Calculated properties

monoclinic tetraphosphorus triselenide (P$_{4}$Se$_{3}$) in P2$_{1}$/m, monoclinic by r²SCAN+rVV10 -> volume 26.7 A^3/atom